Computed values

Task: estimate the r²SCAN+U result for FeTiRuO6 (space group P2_1, No. 4).
Answer: computed least direct gap 0.96 eV

Task: estimate the DFT-HSE06 result for Sc3SbI6 (space group P-6).
Answer: computed least direct gap 1.13 eV

Q: What does r²SCANh give for chalcopyrite Ga2AsP (space group I-42d, No. 122)?
A: The computed least direct gap is 2.20 eV, the density is 4.77 g/cm³ and the energy above competing phases is 5 meV/atom.
Experimentally, GaP0.5As0.5 (alloy, F-43m) has a smallest direct gap of 2.04 eV (polycrystal, 1e+17 carriers per cm³, 300 K, electroreflectance).

Q: What does DFT-HSE06 give for BaCaSiO4 (space group P3)?
A: The computed least direct gap is 6.38 eV.

Task: estimate the DFT-HSE06 result for Cs2NaAlF6 (space group Fm-3m, No. 225).
Answer: computed least direct gap 9.49 eV

Task: estimate the DFT-HSE06 result for SrCdHf2O6 (space group Imm2).
Answer: computed least direct gap 4.43 eV

Task: estimate the r²SCAN+U result for NaZr2VF11 (space group C2/m, No. 12).
Answer: computed least direct gap 2.13 eV

Task: estimate the DFT-HSE06 result for Ba3MgNb2O9 (space group P-3m1, No. 164).
Answer: computed least direct gap 4.48 eV

Task: estimate the DFT-HSE06 result for LuBiV2O8 (space group I-4m2, No. 119).
Answer: computed least direct gap 4.21 eV

Q: What does DFT-PBE give for tetragonal WO3 (space group P4/ncc)?
A: The computed least direct gap is 0.79 eV.
Experiment gives WO3 (P21/c) a smallest direct gap of 3.5 eV (direct optical gap, photoelectrochemical).

Q: What does r²SCAN+D3 give for H6Si2O (space group P2_1, No. 4)?
A: The computed least direct gap is 5.60 eV.

Task: estimate the DFT-HSE06 result for Cs3SbS3 (space group R3m, No. 160).
Answer: computed least direct gap 3.50 eV